Simulation summary

Formula & Space group & Case & measured & Theory & Remark & Result \\
\hline
Cr$_8$Rh & #139 & N$_{i}^{×}$ center, cell size N$_{atoms}$ = 27 & - & HSE12s & - & DOS near E$_F$ (about ±0.4 eV) 0.625 states/eV per atom \\
Ta$_2$TiVFe$_2$ & #12 & - & - & r2SCAN+rVV10 & - & average volume per atom 14.0 A^3/atom \\
Al5P2Sb3 & I-4m2 & - & - & HSE12s & - & calculated minimum vertical band gap 1.252 eV; m$_h$* (harmonic average over directions) 0.247 m_e \\
Ni$_3$Au$_2$In$_2$ & #166 & (0001) surface plane, 20.0 Å thick film & - & HSEsol & - & E$_{vac}$ − E$_F$ 4.60 eV \\
La$_6$In$_2$N & #225 & (1 1 1) surface plane, 11.6 Å thick film & - & r2SCAN+SOC & - & DOS near E$_F$ (about ±0.2 eV) 1.099 states/eV per atom \\
SbTe$_5$ & #10 & V$_{Te}^{×}$ center (next to 6 Te), supercell of 48 atoms, under antimony-rich conditions & - & rVV10 & doubtful: it includes the strain energy of another functional's geometry & E$_{form}$ 0.84 eV \\
2H-NbS$_2$ & - & Sc$_{Nb}$ center, with 25% scandium & - & rVV10 & - & DOS near E$_F$ (about ±0.4 eV) 0.724 states/eV per atom \\
V$_2$Ru & #164 & - & - & PET-OMat-S (machine-learned potential) & - & ΔE$_f$ -0.22 eV atom⁻¹ \\
ScBi$_3$Sb$_2$Te$_9$ & #156 & - & - & HSE06+D3(BJ) & - & calculated widest gap in the density of states around E$_F$ 0.708 eV; calculated occupied-unoccupied gap 0.708 eV \\
AlSb & #136 & (1 0 0) surface plane, 7.5 Å thick film & AlSb (F-43m): ionisation energy = 5.2 eV & PBEsol+D3(BJ) & - & IP 4.49 eV \\
VSe$_2$ & #187 & - & - & r2SCAN+rVV10 & - & net magnetic moment μ 0.33 μ_B/atom \\
WZ InAs & - & Ir$_{In}$ center, sublattice concentration 1/18 & - & r²SCAN & - & a-axis length 4.299 Å; unit-cell edge length c 7.052 Å; avg. dopant–NN distance (4 neighbors) 2.385 Å; relative change in volume per atom -0.915 % \\
Pd$_6$Ge$_2$As & #189 & (10$\bar{1}$0) surface plane, 17.8 Å thick film & - & GGA-PBEsol & - & surface energy γ 1.51 J m-2 \\
NiVO$_4$ & #15 & - & - & PBEsol+SOC & - & maximum local spin moment 0.711 μB; largest absolute orbital contribution to an atom's magnetic moment 0.061 μB \\
Ga$_7$P$_3$As$_4$ & #44 & Ge$_{Ga}$ center (site 4 of 7), sublattice concentration 1/14 & - & mBEEF & doubtful: it includes the strain energy of another functional's geometry & ΔE$_{sub}$ 1.87 eV \\
Na$_3$LiCa$_2$N$_2$I$_2$ & #69 & - & - & HSE & - & calculated widest gap in the density of states around E$_F$ 1.162 eV; calculated occupied-unoccupied gap 1.162 eV \\
MnCoAlB$_2$ & #38 & (0 1 0) surface plane, 7.2 Å thick film & - & GGA-PBEsol & - & surface energy γ 3.31 J m-2 \\
HfRhCuZn & F-43m & Nb substituting for Hf, 1 in 8 & - & HSE & - & DOS near E$_F$ (about ±0.4 eV) 0.533 states/eV per atom \\
MgHg3ZnTe5 & Cm & Se substituting for Te (site 3 of 5), 1 in 15 & - & HSE & doubtful: it includes the strain energy of another functional's geometry & ΔE$_{sub}$ -0.03 eV \\
CuAsF$_5$ & #15 & - & - & TM & - & net spin magnetisation per cell 4 μB; maximum local spin moment 0.756 μB \\
Sr$_2$Ni$_2$Sn$_2$N & #12 & (0 1 0) surface plane, 8.3 Å thick film & - & r²SCAN & - & mean distance to the closest neighbouring atom 2.218 Å; geometric slab thickness excluding atomic radii 6.522 Å; shortest interatomic contact 1.698 Å \\
La$_2$Nb$_2$O$_5$S$_2$ & #139 & - & - & SevenNet-0 (machine-learned potential) & - & bulk modulus K 114 GPa \\
Ta2WVS8 & P3m1 & As dopant on a S site (site 6 of 8), site fraction 1/24 & - & SevenNet-0 (machine-learned potential) & doubtful: it includes the strain energy of another functional's geometry & ΔE$_{sub}$ 1.20 eV \\
Cr2CuN & Pmmn & - & - & DFT-LDA & doubtful: it includes the strain energy of another functional's geometry & ΔE$_f$ -0.30 eV atom⁻¹ \\
Ta$_2$VO$_6$ & #136 & Ni$_{V}$ center, sublattice concentration 1/4 & - & r²SCAN & not the ground state & a-axis length 4.762 Å; unit-cell edge length c 9.099 Å; avg. dopant–NN distance (6 neighbors) 2.089 Å; relative change in volume per atom -0.528 % \\
Fe$_2$Zr$_3$Si$_4$ & #12 & Hf$_{Zr}$ center (13-fold site), sublattice concentration 1/9 & - & MACE-MPA-0 (machine-learned potential) & - & ΔE$_{sub}$ 0.06 eV \\
Ga6AlAs6Sb & R3m & neutral As-on-Ga antisite (site 3 of 6), 42-atom cell & - & HSE & - & calculated widest gap in the density of states around E$_F$ 0.601 eV; calculated occupied-unoccupied gap 0.601 eV \\
Pt12Pd3Ga & P4/mmm & neutral Pd vacancy (site 2 of 2), 32-atom cell, from the pure elements & - & GGA-PBEsol & - & E$_{form}$ 0.96 eV \\
MnAsSe$_4$ & - & V$_{Mn}^{×}$ center in a sheet, cell size N$_{atoms}$ = 36 & - & r2SCAN+rVV10 & - & DOS near E$_F$ (about ±0.4 eV) 0.432 states/eV per atom; spin polarization ratio near the Fermi energy 9.98 %; net spin magnetisation per cell 10.99 μB; maximum local spin moment 3.171 μB \\
β-CuCNS & #186 & Sb$_{Cu}$ center, sublattice concentration 1/8 & - & optB86b-vdW & doubtful: it includes the strain energy of another functional's geometry & ΔE$_{sub}$ 2.49 eV \\
CrPO$_4$F & #15 & - & - & r²SCAN & - & a-axis length 6.621 Å; b-axis lattice constant 7.759 Å; unit-cell edge length c 7.124 Å \\
Ga$_3$AlB$_4$N$_8$ & #8 & V$_{Ga}^{×}$ center (site 1 of 2), 32-atom supercell, referenced to the pure elements & - & MACE-MPA-0 (machine-learned potential) & doubtful: it includes the strain energy of another functional's geometry & E$_{form}$ 3.89 eV \\